1. CoAgCu3 (I4mm), neutral silver on the cobalt site, 25-atom cell: r²SCAN+rVV10 net spin moment of the cell 7.294 μB, largest spin moment on one atom 1.884 μB
2. LiO (P-6m2), (11-20) slab, 4.7 Å film: PET-MAD-S 1.6 (machine-learned potential) surface energy 1.11 J/m²
3. MoSi7C8 (I-4m2), Bi substituting for Si (site 2 of 2), 1 in 14: SevenNet-0 (machine-learned potential) substitution energy 4.75 eV
4. Mn2CoAl2B2 (Cmmm), (100) slab, 4.3 Å film: PBEsol surface energy 3.40 J/m²
5. Ba2SrMgO (P4/mmm), calcium-for-barium substitution, 1 in 12: PBEsol density of states within about 0.4 eV of the Fermi level 0.776 states/eV per atom
6. Ba2SrCaTe4 (P2/m), arsenic-for-tellurium substitution (next to 3 Ba, 2 Ca and 1 Sr), 12.5% As: PBEsol (remark: doubtful: the moment doesn't fit the electron count, so bands are partly filled on this k-mesh) net spin moment of the cell 0.772 μB, largest spin moment on one atom 0.382 μB
7. wurtzite GaAs (P63mc), Pt substituting for Ga, 4.17% Pt: HSE06 (remark: doubtful: the moment doesn't fit the electron count, so bands are partly filled on this k-mesh) calculated widest gap near the Fermi level 0.356 eV, calculated gap between filled and empty levels 0.000 eV, net spin moment of the cell 1.25 μB, largest spin moment on one atom 0.365 μB [experiment: undoped GaAs (phase not stated): band gap 1.43 eV (E0 gap)]
8. Mg6RhAg2 (P-3m1): PET-MAD-S 1.6 (machine-learned potential) (remark: without LO-TO splitting) highest zone-center phonon frequency 308 cm⁻¹